## Si (Fd-3m) with C on 0.463% of the Si sites (2.3×10²⁰ cm⁻³), periodic array of neutral dopants, at the undoped r2SCAN lattice, no spin-orbit coupling
LAK on r2SCAN geometries results
remark: the same calculation in HSE06 missed its lab check
computed dopant-induced band-gap change ΔEg between host-derived band edges: 0.002 eV

## the third transition state in the aqueous cleavage of the Si-Si bond of SiH(OH)2-SiH3 (a cluster model of silicon) by HF2⁻, 3 further explicit waters, etchant at 1 mol/L, associative path; at this point: H transfer
ωB97M-V/SMD//B3LYP-D4 results
intrinsic atomic orbital (IAO) charge on the Si center: 1.71 e
IAO-derived partial atomic charge on the Si being displaced: -0.07 e

## Ga dangling bond (backed by three N) with added H near the interface of SiO2 on the polar faces of Al0.25Ga0.75N, 0.5 Å into the Al0.25Ga0.75N from interface 1, the metal face, (0001), of Al0.25Ga0.75N against SiO2
DFT-HSE06 results
remark: one site in one model; a lower structure may be missing; the passivant doesn't stay bonded at the defect; the defect moves or rebonds away from this site; not checked against measurements
ΔE(passivation) with H2 molecules as the source or sink of atoms, for εF at midgap in Al0.25Ga0.75N (negative values exothermic): -0.02 eV

## Ta(NMe2)5 adsorbed on bare W(110), coverage 0.88 per nm², intact
r2SCAN+rVV10 results
remark: this method missed its lab check; partly dissociated, with a bond stretched by over 18%; at best metastable, as a reacted form is lower in r2SCAN+rVV10
adsorption energy E_ads (negative = exothermic): -2.65 eV

## ZrO2 with molybdenum on 6.25% of its cation sites and charge-compensating vacancies on 3.12% of its cation sites, in the polar orthorhombic Pca2_1 phase, stress-free, one quasi-random Zr29Mo2O64 cell
r2SCAN+rVV10 results
remark: not checked against measurements
mean high-frequency relative permittivity: 5.22

## IrAl in Pm-3m, H bound to the Al vacancy
DFT-r2SCAN results
remark: not checked against measurements; the real crystal is probably full of vacancies, unlike this ideal one
base-10 logarithm of the number of vacancies per host atom needed to bind half of the hydrogen atoms at 100 °C: -14.8
base-10 logarithm of the number of vacancies per host atom needed to bind half of the hydrogen atoms at 400 °C: -8.7
base-10 logarithm of the number of vacancies per host atom needed to bind half of the hydrogen atoms at 800 °C: -5.8

## amorphous In-Ga-Zn-O (In:Ga:Zn = 2:2:1), O atom (bonded to 4 In; 3.68 Å from the defect) at interstitial H (charge -1; as H on metal; nearest metals Zn at 1.6 Å, In at 2.0 Å, In at 3.3 Å, Ga at 3.4 Å and In at 3.6 Å)
HSE06 on r2SCAN geometries results
remark: such values missed their lab check; a learned potential made the glass; usually not the lowest form at this charge; includes a lasting rearrangement of the glass
¹⁷O quadrupolar coupling constant C_Q: -2.72 MHz

## clean Ge(001)-2x1, reaction SiH2Cl2(g) → SiHCl2* + H* (dissociative adsorption; SiHCl2 goes to the Sn atom and H to the Ge atom) at neighbouring atoms of two dimers in one row (bare Ge and bare Sn), 2.56 nm² cell
r2SCAN+rVV10 results
remark: not checked against measurements
ΔE_ads before reaction (negative if bound): -0.38 eV
E(product) − E(separated reactants): -1.03 eV

## hydroxylated monoclinic HfO2(-111) with 2.3 terminal and 2.3 bridging OH/nm², reaction O-Hf(NMe2)3* + H2O → O-Hf(NMe2)2(OH)* + HNMe2 (co-reactant's ligand exchange; following O-H* + Hf(NMe2)4 → O-Hf(NMe2)3* + HNMe2; the grafted Hf is bonded to two O of the surface), 1.31 nm² cell
transition-state theory on rev-vdW-DF2//r2SCAN+rVV10 results
remark: r2SCAN+rVV10 missed its lab check on barriers; the barrier may be largely the molecule's release from another site
log10 r (r in s⁻¹ per free site), from the gas phase at 1 Torr and 300 °C: 0.3
log10 r (r in s⁻¹ per free site), from the gas phase at 1 Torr and 400 °C: 0.5
log10(k/s⁻¹) from the adsorbed state at 100 °C: -4.3
log10(k/s⁻¹) from the adsorbed state at 200 °C: -0.6
log10(k/s⁻¹) from the adsorbed state at 300 °C: 1.8
log10(k/s⁻¹) from the adsorbed state at 400 °C: 3.4

## GaN, layered hexagonal, buckling suppressed by constraint, cation-site dopants Mg (8.33%) and Si (8.33%), stress-free, one quasi-random Ga40Mg4Si4N48 cell
DFT-PBEsol results
remark: not checked against measurements
energy difference from the wurtzite phase, E − E_wurtzite: 414.3 meV per formula unit

## MoO2Cl2 adsorbed at the bare (110) facet of In0.5Ga0.5As, coverage 0.69 per nm², intact
r2SCAN+rVV10 results
remark: the alloy is an ordered stand-in
net atoms-in-molecules (Bader) charge on the adsorbate: -0.53 e
VL shift upon adsorption: 0.32 eV

## wurtzite GaN with Zn on 16.7% of the cation sites and Ge on 16.7% of the cation sites, stress-free, one quasi-random Ga32Zn8Ge8N48 cell
r2SCAN+rVV10 results
remark: not checked against measurements
longitudinal sound velocity v33^D: 7.96 km/s